DFT results

1. Au3Mg2(0001) surface (P-3m1, trigonal), 11.2 Å film: r2SCAN (remark: doubtful: it includes the strain energy of another functional's geometry) surface energy per unit area 0.79 J/m²
2. zinc-blende copper(I) chloride(1 1 0) surface (F-43m, cubic), 9.6 Å film: PET-MAD-S 1.6+D3(BJ) (machine-learned potential) (remark: doubtful: the cells may differ in a second way, such as a distortion that only some of them made, so their differences needn't come from the stated change) surface energy per unit area 0.20 J/m²
3. LiMg2Ag(1 1 0) surface (Fm-3m, cubic), 9.4 Å film: r2SCAN+rVV10 (remark: doubtful: it includes the strain energy of another functional's geometry) surface energy per unit area 0.99 J/m²
4. KCaCO3F(11-20) surface (P-6m2, hexagonal), 5.2 Å film: WC (remark: doubtful: it includes the strain energy of another functional's geometry) surface energy per unit area 0.52 J/m²
5. SrNi2Ge2(1 0 0) surface (I4/mmm, tetragonal), 4.1 Å film: PBEsol surface energy per unit area 1.13 J/m²
6. CdSnP2 (cadmium tin phosphide) (P3m1, trigonal), (11-20) face, 6.2 Å film: PBEsol surface energy per unit area 0.54 J/m²
7. InAuSb2 (R3m), (11-20) surface, 6.8 Å film: PET-MAD-S 1.6 (machine-learned potential) surface energy per unit area 0.34 J/m²
8. GaAlN2(11-20) surface (P3m1, trigonal), 9.4 Å film: PBEsol+D3 (remark: doubtful: it includes the strain energy of another functional's geometry) surface energy per unit area 2.52 J/m²
9. AgCuPdSn(1 0 0) surface (Pmn2_1, orthorhombic), 4.5 Å film: PBEsol surface energy per unit area 1.02 J/m²
10. β-Si3N4 (P63/m), (0001) surface, 4.4 Å film: PET-OMAD-S+D3(BJ) (machine-learned potential) surface energy per unit area 3.30 J/m²; vs experimental value: Si3N4 (phase not stated): mean surface energy = 1.8 J/m² (powder, clean, not oxidised)
11. TiAl2(0 1 0) surface (Cmmm, orthorhombic), 18.1 Å film: PBE (remark: doubtful: it includes the strain energy of another functional's geometry) surface energy per unit area 1.55 J/m²
12. B2 CoFe(1 1 0) surface (Pm-3m, cubic), 15.8 Å film: PBEsol surface energy per unit area 2.62 J/m²
13. ScAlN2(11-20) surface (R3m, rhombohedral), 6.5 Å film: PET-OMat-S (machine-learned potential) surface energy per unit area 1.42 J/m²
14. BaSi2 (barium disilicide) (P6/mmm, hexagonal), (11-20) face, 16.4 Å film: LDA (remark: doubtful: it includes the strain energy of another functional's geometry) surface energy per unit area 0.56 J/m²
15. CoAg(11-20) surface (R-3m, rhombohedral), 4.1 Å film: EAM (force field) surface energy per unit area 1.43 J/m²
16. NbWCr2N2(1 0 0) surface (P4/nmm, tetragonal), 9.0 Å film: r2SCAN (remark: doubtful: it includes the strain energy of another functional's geometry) surface energy per unit area 3.27 J/m²